DFT results

compound  symmetry  system  functional  remark  result
CuC2N3  #63  -  DFT-LDA  doubtful  directional harmonic mean hole mass ⟨1/m_h*⟩⁻¹ 0.919 mₑ
RbMgP  P4/nmm  -  r²SCAN  -  directional harmonic mean hole mass ⟨1/m_h*⟩⁻¹ 0.766 mₑ; Voigt–Reuss–Hill shear modulus 19.82 GPa; VRH Young's modulus 48.43 GPa; C11 75.95 GPa; C12 9.24 GPa
SnS2  #227  under an applied pressure of 3 GPa  GGA-PBEsol  -  directional harmonic mean hole mass ⟨1/m_h*⟩⁻¹ 0.706 mₑ
Cs2Rb2HgSb2  #166  biaxially strained by -2% in the (0001) plane  r²SCAN  -  directional harmonic mean hole mass ⟨1/m_h*⟩⁻¹ 1.252 mₑ; strain energy 3.208 meV atom⁻¹; half-trace of the in-plane stress tensor (compression negative) -0.477 GPa